Formula & Space group & Case & Theory & Remark & Result \\
\hline
heterostructure of monolayer SnSe2 on polar monolayer CuInP2Se6 & - & polar layer strained into a √3×√3 on 1×1 coincidence cell at 30° rotation, its side without copper facing SnSe2 and its dipole pointing the opposite way & HSE06 on r2SCAN+rVV10 geometries & not checked against measurements & calculated band gap 1.5 eV \\
a-HfO2 with a surface OH coverage of 6.7 per nm² & - & reaction O-H* + HfCp2Me2 → O-Hf(C5H5)Me2* + CpH (HfCp2Me2 = bis(cyclopentadienyl)dimethylhafnium) at a full inhibitor layer of aniline (bound by aniline + OH* → C6H6N* + H2O; 4.2 per nm²), less one molecule per cell,, 1.19 nm² periodic slab, gas held at 10 Pa & transition-state theory on optB88-vdW//r2SCAN+rVV10 & not checked against measurements; a surface atom is drawn up, over an unknown barrier; an unconfirmed saddle; one patch of a glass that a learned potential made; with estimated vibrations & log10 of the net rate per site in s⁻¹, ignoring competing reactions (150 °C) -21.5; log10 of the net rate per site in s⁻¹, ignoring competing reactions (250 °C) -17.9; log10 of the net rate per site in s⁻¹, ignoring competing reactions (350 °C) -15.4 \\
amorphous Ga2O3 (a-Ga2O3) & - & O atom (bonded to 3 Ga; 2.62 Å from the defect) at an O vacancy holding one H (charge +1; as H on metal; the missing O was bonded to 3 Ga; nearest metals Ga at 1.8 Å, Ga at 1.8 Å, Ga at 2.6 Å, Ga at 3.1 Å and Ga at 3.4 Å) & r2SCAN & not checked against measurements; a learned potential made the glass; without the cell's charged background, about 0.2 eV higher per unit of positive charge; with the core hole its sign may differ & initial-state O 1s binding-energy shift (relative to its element's mean in the defect-free film) 0.07 eV; initial-state O 1s binding-energy shift (relative to the same atom without the defect) 0.04 eV \\
gas-phase dissociation Ru(Me-amd)⁻ → Ru + Me-amd⁻ & - & Me-amd: N,N'-dimethylacetamidinato & ωB97M-V//ωB97X-D3(BJ) & not checked against measurements; an atom's spin-orbit lowering may be too small & dissociation energy at 0 K 1.74 eV \\
H/PdSi(010), MnP-type substrate, one adsorbed H atom per cell & - & lateral cell area of 137 Å² & LAK + Boltzmann transport & the same calculation in r2SCAN missed its lab check on pure metals & diffuseness 1 - p of electron scattering (share of drift momentum lost, 0 if specular) 0.665; added resistivity times thickness per surface of a thick film (averaged over current directions) 15.06 μΩ cm nm; added resistivity times thickness per surface of a thick film (current along [100]) 12.28 μΩ cm nm; added resistivity times thickness per surface of a thick film (current along [001]) 17.83 μΩ cm nm; diffuse-scattering cross-section per defect 24.4 Å²; rise in resistivity times thickness over the clean surface's, scaled to one defect per nm² 5.52 μΩ cm nm \\
wurtzite BeO & P63mc & Zn on Be's site, charge -2, no free-carrier scattering, 1e20 defects/cm³ & HSE06 (partly with r2SCAN force constants) + T-matrix and Boltzmann transport & the same calculation in r2SCAN missed its lab check on dopants that give free carriers; the defect's scattering is probably a little low & mean phonon-defect scattering rate from the force-constant change alone (3 THz) 3.6 ns⁻¹; mean phonon-defect scattering rate from the force-constant change alone (4 THz) 17 ns⁻¹; mean phonon-defect scattering rate from the force-constant change alone (6 THz) 220 ns⁻¹; mean phonon-defect scattering rate from the force-constant change alone (8 THz) 190 ns⁻¹; mean phonon-defect scattering rate from the force-constant change alone (12 THz) 190 ns⁻¹; mean phonon-defect scattering rate from the force-constant change alone (16 THz) 240 ns⁻¹ \\
diamond-cubic Ge & - & defect pair of an O interstitial and substitutional S (O_i–S_Ge), at the measured lattice, charge 0, atom: Ge with 1 O at 1.77 Å, 1 S at 2.34 Å and 2 Ge at 2.42 to 2.46 Å, 1.8 Å from the defect & HSE06 ΔSCF on r2SCAN geometries & such values missed their lab check; one k-point can split like atoms by about 0.3 eV; it made Ge-O's shifts about four times too small & core-level Ge 2p binding-energy shift (relative to the perfect crystal) 0.91 eV \\
clean Ru(0001) & - & reaction [CHO2]* + Ru(tmm)(CO)3 → [CHO2]Ru(tmm)(CO)2* + CO (Ru(tmm)(CO)3 = tricarbonyl(trimethylenemethane)ruthenium) at a full inhibitor layer of HCOOH (bound by HCOOH → CHO2* + ½ H2; 7.6 per nm²), A = 1.57 nm² per cell & r2SCAN+rVV10 & not checked against measurements; an unconfirmed saddle & transition-state energy (relative to the separated reactants) 1.90 eV; activation barrier (from the adsorbed state) 2.51 eV \\
diamond cubic Si & Fd-3m & N on Si's site next to Zn on Si's site, charge 0, spin 1/2, about Cs symmetry, nucleus: Si with 4 Si at 2.35 to 2.36 Å, 3.84 Å from the atom with the most spin, mean of 2 alike & DD-PBE0 on HSE06 geometries & - & net spin on the atom (in its Voronoi cell) 0.016 electrons \\
surface step CH2NH(ads) → CH2(ads) + NH(ads) on CsCl-structured RuSi(110) with mixed Ru/Si termination & - & - & harmonic transition-state theory on r2SCAN+rVV10//rev-vdW-DF2 & the same calculation in rev-vdW-DF2 missed its lab check on barriers & log10 of the forward rate constant in s⁻¹ (200 °C) -1.1; log10 of the forward rate constant in s⁻¹ (300 °C) 1.5; log10 of the forward rate constant in s⁻¹ (400 °C) 3.3; log10 of the backward rate constant in s⁻¹ (300 °C, per site at unit coverages) -0.6; log10 of the reaction probability per collision from the gas (300 °C) -4.9 \\
gas-phase reaction SbMe2(iPr) → SbMe2 + iPr & - & - & r2SCAN-D4//PBE0-D3(BJ) & - & bond dissociation enthalpy at 298 K 196.8 kJ/mol \\
gas-phase reaction BiH2(NiPr2) → BiH2(NHiPr) + propene & - & - & ωB97M(2)//PBE0-D3(BJ) & not checked against measurements & reaction enthalpy at 298 K 65.1 kJ/mol \\
sapphire (Al2O3) & - & substitutional Pb on the Al site (Pb_Al), charge -1, atom: Pb with 6 O at 2.19 to 2.47 Å, part of the defect & r2SCAN ΔSCF & such values missed their lab check, which had only other elements; the frozen core may make Pb's shifts too large & core-level Pb 4f binding-energy shift (relative to Pb on Al's site at charge +1) -2.68 eV; initial-state part of the Pb 4f shift (relative to Pb on Al's site at charge +1) -2.83 eV; final-state (screening) part of the Pb 4f shift (relative to Pb on Al's site at charge +1) 0.15 eV \\
clean Co(0001) & - & reaction C4H9S* → C4H9* + S* at a full inhibitor layer of butanethiol (bound by BuSH → C4H9S* + ½ H2; 6.1 per nm²), A = 1.47 nm² per cell & r2SCAN+rVV10 & other bonds change too & S-C distance at the transition state (a bond that the reaction breaks) 2.54 Å; lower bound on the transition state's imaginary frequency 107 cm-1 \\
bond scission of adsorbed CH3CHCH that gives CH3CCH* and H* on tungsten (110) & - & - & optB88-vdW//rev-vdW-DF2 & the same calculation in rev-vdW-DF2 missed its lab check; the saddle is mainly another motion than the bond's breaking & activation barrier from the adsorbed reactant 0.08 eV \\
amorphous oxide with a metal composition of In:Ga:Zn = 1:3:2 & - & O atom (bonded to 1 Ga and 2 Zn at 1.81 to 1.94 Å), undefected host, quenched structure no. 3 & r2SCAN & such values missed their lab check; a learned potential made the glass & quadrupole coupling C_Q of ¹⁷O 5.02 MHz; field-gradient asymmetry η 0.76 \\
CO* adlayer on Ni–Si-terminated NiSi(010) (cell axes b < a < c) & - & in-plane cell area 1.16 nm² & rev-vdW-DF2 & not checked against measurements & mean adsorption energy per adsorbate (negative if bound) (0.9 per nm²) -1.24 eV; mean adsorption energy per adsorbate (negative if bound) (3.5 per nm²) -1.25 eV; mean adsorption energy per adsorbate (negative if bound) (5.2 per nm²) -1.20 eV; mean adsorption energy per adsorbate (negative if bound) (6.9 per nm²) -1.20 eV; mean adsorption energy per adsorbate (negative if bound) (8.7 per nm²) -1.17 eV; mean adsorption energy per adsorbate (negative if bound) (10.4 per nm²) -1.06 eV \\
AlFI2(ads) → AlFI(ads) + I(ads) on Al-terminated Al3Ti(110) & - & - & rev-vdW-DF2 & this method missed its lab check & activation barrier from the adsorbed reactant 0.18 eV; energy of the transition state relative to the gas-phase reactant -2.22 eV \\
gaseous SnH3(SH)⁻ & - & doublet, anion of: trihydrido(sulfanyl)tin & ωB97X-D3(BJ) & - & highest Hirshfeld spin population on one lone H on the central Sn 0.16; Hirshfeld spin population on the sulfanyl ligand 0.29 \\
a Se vacancy near the interface of h-BN on monolayer WSe2 & - & 1.6 Å into the monolayer WSe2 from interface 2, at a site bonded to 3 W & HSE06+D3(BJ) & one site in one model & net spin moment (charge state 0) 0.00 μB; shortest distance across the vacancy, W-W (charge state 0) 3.08 Å \\
isolated neutral Cu–Kr diatomic system & - & lowest-energy state found, separate α and β spatial orbitals & scalar-relativistic r2SCAN & - & net number of unpaired spins (0.6 Å apart) 1; net number of unpaired spins (0.7 Å apart) 1; net number of unpaired spins (0.8 Å apart) 1; net number of unpaired spins (0.9 Å apart) 1; net number of unpaired spins (1 Å apart) 1; net number of unpaired spins (1.1 Å apart) 1 \\
C & Fd-3m & substitutional Cl (Cl_C), charge +1, spin 1, about C2v symmetry, nucleus: Cl with 4 C at 1.69 to 2.03 Å, part of the defect, 2.03 Å from the atom with the most spin & r2SCAN on HSE06 geometries & - & net spin on the atom (in its Voronoi cell) 0.289 electrons \\
a-SiO2 with a surface OH coverage of 4.1 per nm² & - & dimethylbis(methylcyclopentadienyl)hafnium adsorbed on a full inhibitor layer of (dimethylamino)trimethylsilane (bound by SiMe3(NMe2) + H* → SiC3H9* + C2H7N; 2.8 per nm²), less one molecule per cell,, A = 1.45 nm² per cell & transition-state theory on HSE06-D3(BJ)//r2SCAN+rVV10 & not checked against measurements; one patch of a glass that a learned potential made; the slab has a lower form; with estimated vibrations & Arrhenius activation energy of molecular desorption (250 °C) 0.85 eV; log10 of the rate constant of molecular desorption in s⁻¹ (150 °C) 8.3; log10 of the rate constant of molecular desorption in s⁻¹ (250 °C) 10.2; log10 of the rate constant of molecular desorption in s⁻¹ (350 °C) 11.5 \\
Y-doped polar orthorhombic ZrO2 (Pca2₁) with Y on 6.25% of cation sites, compensating vacancies on 1.56% of O sites, and the dopants filling adjacent cation planes normal to b in turn & - & no applied stress or strain, modeled with a Zr30Y2O63 cell & r2SCAN+rVV10 & - & volume per cation site 34.25 Å³; mean polar displacement of the anions from their fluorite sites 0.271 Å \\
(000-1)-oriented 4H-SiC with an otherwise H-saturated surface & - & reaction H(g) + SiH2Cl* → SiH2* + HCl(g) (abstraction by a radical) at a surface C atom, next to one H-capped C atom, supercell area 0.98 nm² & rev-vdW-DF2//r2SCAN+rVV10 & not checked against measurements & adsorption energy before reaction (negative if bound) -0.10 eV; reaction energy (from the separated reactants to the separated products) 0.06 eV; reaction energy (from the separated reactants to the adsorbed products, before desorption) -0.10 eV; desorption energy of the gaseous product 0.16 eV \\
amorphous InGaZnO4 (a-InGaZnO4) & - & O atom (bonded to 1 In and 2 Ga; 3.90 Å from the defect) at an O vacancy (charge +2; the missing O was bonded to 1 In, 2 Ga and 1 Zn; nearest metals In at 2.3 Å, Zn at 2.3 Å, Ga at 2.4 Å, Ga at 2.7 Å and Ga at 2.9 Å) & r2SCAN & not checked against measurements; a learned potential made the glass; includes a lasting rearrangement of the glass; without the cell's charged background, about 0.2 eV higher per unit of positive charge; with the core hole its sign may differ & initial-state O 1s binding-energy shift (relative to its element's mean in the defect-free film) 0.21 eV; initial-state O 1s binding-energy shift (relative to the same atom without the defect) -0.22 eV \\
MgO & Fm-3m & substitutional Pt on the Mg site (Pt_Mg), charge q = 0, 2S = 2, n_def = 1×10²⁰ cm⁻³ & HSE06 (partly with r2SCAN force constants) + T-matrix and Boltzmann transport & the same calculation in r2SCAN missed its lab check; leaves out scattering by the defect's spin or reorientation & mean phonon-defect scattering rate from the mass change alone (2 THz) 12 ns⁻¹; mean phonon-defect scattering rate from the mass change alone (3 THz) 550 ns⁻¹; mean phonon-defect scattering rate from the mass change alone (4 THz) 170 ns⁻¹; mean phonon-defect scattering rate from the mass change alone (6 THz) 46 ns⁻¹; mean phonon-defect scattering rate from the mass change alone (8 THz) 26 ns⁻¹; mean phonon-defect scattering rate from the mass change alone (12 THz) 22 ns⁻¹ \\
gaseous SiMe(OEt)⁺ & - & doublet, cation of: ethoxo(methyl)silicon & ωB97X-D3(BJ) & - & zero-point energy 2.928 eV \\
Rh & Fm-3m & suspended (110)-oriented film, 1.21 nm in thickness,, thickness 9 ML, temperature 300 K, current direction [001] & PBEsol + non-self-consistent spin-orbit coupling on rescaled r2SCAN geometries & not checked against measurements; functionals differ widely on its moments & ballistic conductance per width 22.1 G₀/nm; ballistic conductance per cross-sectional area 1.42 ×10¹⁵ S/m²; ratio to the bulk's ballistic conductance per area 0.606; ratio to the bulk's conductivity (at the same constant relaxation time) 0.322 \\
hexagonal La2O3 & P-3m1 & defect pair of a missing O atom and a missing La atom (v_O–v_La), energetically preferred configuration in each charge state & DD-r2SCAN & the supercell may bias an open shell's anisotropy; not checked against measurements & lowest principal value of the elastic dipole (positive if it expands the crystal) (charge -2, Fermi level at the valence band top) 4.4 eV; middle principal value of the elastic dipole (positive if it expands the crystal) (charge -2, Fermi level at the valence band top) 6.6 eV; highest principal value of the elastic dipole (positive if it expands the crystal) (charge -2, Fermi level at the valence band top) 8.0 eV \\
shorted capacitor of wurtzite Al0.67Sc0.33N (0001) on Pt(111) and under Ti-ended TiN(111) & - & 8 cation planes thick, ordered alloy with zigzag chains of the rarer cation, fcc Pt and rock-salt TiN strained to fit the film, abrupt single-domain model, polarized away from the top interface, at the interface that the polarization points toward & r2SCAN+rVV10 & not checked against measurements; the top electrode is strained by up to 5.6% & areal density of contacts from the film's Al to the electrode's Pt 7.2 per nm²; shortest length of contacts from the film's Al to the electrode's Pt 2.51 Å; mean length of contacts from the film's Al to the electrode's Pt 2.53 Å; areal density of contacts from the film's Sc to the electrode's Pt 14.5 per nm²; shortest length of contacts from the film's Sc to the electrode's Pt 2.69 Å; mean length of contacts from the film's Sc to the electrode's Pt 3.11 Å \\
normal O site near the interface of an amorphous HfO2 film on amorphous InGaZnO4 & - & 1.4 Å into the amorphous InGaZnO4 from interface 1, total charge +1, reaction: O-H → H on another O, sought towards the channel's middle & r2SCAN & one path at one site in one model; the products have a lower arrangement; not checked against measurements & reverse barrier 0.22 eV; reaction energy (final less initial state) 0.22 eV \\